Computed values

orthorhombic C<sub>13</sub>H<sub>9</sub>NSe (P2<sub>1</sub>2<sub>1</sub>2<sub>1</sub>) by rVV10 -> calculated band gap 2.27 eV
SrLaVO4 (Cmcm) by HISS (remark: doubtful) -> calculated band gap 2.15 eV
trigonal BaSi2 (P-3m1), -3% uniaxial strain along [1-100] by HSE06 hybrid DFT -> calculated band gap 0.00 eV; vs measured: unstrained BaSi2 (orthorhombic BaSi2 type, Pnma): band gap = 1.3 eV (300 K, indirect)
monoclinic Mg<sub>3</sub>N<sub>4</sub>PbSr (Cm) by HSE06 hybrid DFT -> calculated band gap 1.36 eV
Li2SnP2 (P-3m1) by HSE06 hybrid DFT -> calculated band gap 0.26 eV
orthorhombic Nb<sub>6</sub>NiW<sub>5</sub> (Immm) by GGA-PBEsol -> calculated band gap 0.00 eV
orthorhombic CaCu<sub>2</sub>O<sub>3</sub> (Cmmm) by HSE06 hybrid DFT -> calculated band gap 0.00 eV
IrCr2SbO8 (Cmmm), on the lattice of IrCr2BiO8 by GGA-PBEsol -> calculated band gap 0.00 eV